Compound	Space group	Method	Result
TlBa6Lu2Ta3O18	I4/m	r²SCAN	energy of formation -3.22 eV/atom
ZnAlSbTe	Pmn21	G0W0 with spin-orbit coupling	calculated band gap 2.15 eV